Co2 Ge3 Pt1 Ti3 (space group R32) was studied in DFT (PBEsol), where its mixing enthalpy with respect to P-6m2 TiPtGe and P-6m2 TiCoGe equals -2.765 meV per atom, its Hill-averaged Poisson ratio equals 0.305, its longitudinal wave velocity of the polycrystalline aggregate equals 5.662 km/s, its speed of sound (shear waves, polycrystal) equals 3.001 km/s and its Debye characteristic temperature from elastic data equals 416.1 K.